Crystal, Case, Functional, Remark, Thermodynamic energy threshold E_thr at 0 K [eV]
the gas-phase dissociative electron attachment e⁻ + CF3CH2 → CF3⁻ + CH2, "parent molecule: 2,2,2-trifluoroethyl radical", CCSD(T)//ωB97X-D3(BJ), not checked against measurements, 2.81
gas-phase ion-pair formation e⁻ + Hf(vinyl)4 → Hf(vinyl)3⁺ + C2H3⁻ + e⁻, -, B2GP-PLYP-D3(BJ)//ωB97X-D3(BJ), not checked against measurements, 8.80
gas-phase dissociative ionization e⁻ + B(OMe)3 → B(OMe)2 + OCH3⁺ (rearranged) + 2 e⁻, -, r²SCAN-D4//ωB97X-D3(BJ), not checked against measurements, 12.84
SbH2⁺ + SH⁻ channel in the electron-impact ion-pair dissociation of gas-phase SbH2(SH), -, ωB97M-V//ωB97X-D3(BJ), not checked against measurements, 8.85
the gas-phase dissociative ionization e⁻ + NHEt → NEt + H⁺ + 2 e⁻, parent molecule: ethylaminyl radical, PBE0-D3(BJ)//ωB97X-D3(BJ), not checked against measurements, 17.19
gas-phase dissociative ionization e⁻ + HfCp(NH2) → HfCp + NH2⁺ + 2 e⁻, -, ωB97M-V//ωB97X-D3(BJ), not checked against measurements; spin-contaminated, 15.63
the gas-phase dissociative electron attachment e⁻ + RhI → Rh⁻ + I, -, ωB97M-V//ωB97X-D3(BJ), "not checked against measurements; includes a large, rough spin-orbit shift; an atom's spin-orbit lowering may be too small", 1.74
gas-phase ion-pair formation e⁻ + Ge(OH)(dmap) → Ge(dmap)⁺ + OH⁻ + e⁻, dmap: 1-dimethylamino-2-propoxo, ωB97M-V//ωB97X-D3(BJ), not checked against measurements, 7.89
gas-phase dissociative ionization e⁻ + SiEt2Cl → SiEtCl⁺ + C2H5 + 2 e⁻, -, ωB97M-V//ωB97X-D3(BJ), not checked against measurements, 10.48
Bi(SiH3)2⁺ + SiH3⁻ channel in the electron-impact ion-pair dissociation of gas-phase Bi(SiH3)3, -, r²SCAN-D4//ωB97X-D3(BJ), not checked against measurements, 8.46
dissociative electron attachment to gas-phase MoF2Cl4 yielding MoFCl4⁻ + F, -, ωB97M-V//ωB97X-D3(BJ), not checked against measurements; far from the other functionals, -1.60
the gas-phase dissociative ionization e⁻ + NbI4 → NbI3 + I⁺ + 2 e⁻, -, r²SCAN-D4//ωB97X-D3(BJ), "not checked against measurements; includes a large, rough spin-orbit shift", 13.28
gas-phase ion-pair dissociation e⁻ + SiCl2(OH)2 → SiCl(OH)2⁺ + Cl⁻ + e⁻, -, ωB97M-V//ωB97X-D3(BJ), not checked against measurements, 8.44
gas-phase dissociative electron attachment e⁻ + MgH(OiPr) → Mg(OiPr) + H⁻, -, r²SCAN-D4//ωB97X-D3(BJ), not checked against measurements, 2.14
the gas-phase dissociative electron attachment e⁻ + SiH(NH2) → SiH + NH2⁻, -, CCSD(T)//ωB97X-D3(BJ), not checked against measurements, 3.77
dissociative electron attachment to gas-phase SiHClBrI yielding H⁻ and SiClBrI, -, r²SCAN-D4//ωB97X-D3(BJ), not checked against measurements, 2.81
Sn⁻ production from gas-phase SnCl by electron attachment with Cl atom loss, -, ωB97M-V//ωB97X-D3(BJ), not checked against measurements, 2.77
gas-phase dissociative ionization e⁻ + SnF4(SMe2) → SnF3(SMe2) + F⁺ + 2 e⁻, -, PBE0-D3(BJ)//ωB97X-D3(BJ), not checked against measurements, 21.93
gas-phase dissociative ionization e⁻ + Mo(NtBu)2F2 → Mo(NtBu)F2 + NtBu⁺ (rearranged) + 2 e⁻, -, ωB97M-V//ωB97X-D3(BJ), not checked against measurements; the double hybrid and the other functionals disagree, 10.34
gas-phase dissociative electron attachment e⁻ + CH2=CMeCOOMe → CH3C(CH2)CO2⁻ + CH3, parent molecule: methyl methacrylate, ωB97M-V//ωB97X-D3(BJ), not checked against measurements, 0.35
gas-phase ion-pair formation e⁻ + SnF4(NMe3) → SnF4⁻ + NMe3⁺ + e⁻, -, PBE0-D3(BJ)//ωB97X-D3(BJ), not checked against measurements, 6.48
gas-phase dissociative ionization e⁻ + ZnEt(OH) → ZnEt⁺ + OH + 2 e⁻, -, PBE0-D3(BJ)//ωB97X-D3(BJ), not checked against measurements, 11.14
gas-phase dissociative ionization e⁻ + SiMe3(NMe2) → SiMe3 + NMe2⁺ + 2 e⁻, -, r²SCAN-D4//ωB97X-D3(BJ), "not checked against measurements; a ground state's spin is unsure; the ion is taken intact, though it has a lower isomer", 12.31
gas-phase DI channel e⁻ + MoBr5 → 2e⁻ + MoBr4⁺ + Br, -, r²SCAN-D4//ωB97X-D3(BJ), not checked against measurements, 9.65
gas-phase dissociative ionization e⁻ + Mo(O)MeCl → MoOCl⁺ + CH3 + 2 e⁻, -, r²SCAN-D4//ωB97X-D3(BJ), not checked against measurements, 11.03
the gas-phase dissociative electron attachment e⁻ + LaI3 → LaI2⁻ + I, -, CCSD(T)//ωB97X-D3(BJ), not checked against measurements, 2.18
gas-phase dissociative ionization e⁻ + MoCpH(CO)3 → MoCp(CO)3⁺ + H + 2 e⁻, -, B2GP-PLYP-D3(BJ)//ωB97X-D3(BJ), not checked against measurements, 10.15
dissociative electron attachment to gas-phase PtOCl yielding O⁻ and PtCl, -, r²SCAN-D4//ωB97X-D3(BJ), not checked against measurements; a ground state's spin is unsure, 3.26
gas-phase ion-pair dissociation e⁻ + AlCl2(NiPr2) → AlCl(NiPr2)⁺ + Cl⁻ + e⁻, -, B2GP-PLYP-D3(BJ)//ωB97X-D3(BJ), not checked against measurements, 7.76
dissociative electron attachment to gas-phase SiH3Br yielding H⁻ and SiH2Br, -, B2GP-PLYP-D3(BJ)//ωB97X-D3(BJ), not checked against measurements, 3.26
gas-phase electron-impact dissociative ionization Ni(CO)3(N2) + e⁻ → CO⁺ + Ni(CO)2(N2) + 2e⁻, -, r²SCAN-D4//ωB97X-D3(BJ), not checked against measurements, 15.15
gas-phase dissociative electron attachment e⁻ + ZnCl(hfac) → Zn(hfac) + Cl⁻, hfac: hexafluoroacetylacetonato, B2GP-PLYP-D3(BJ)//ωB97X-D3(BJ), not checked against measurements, 0.87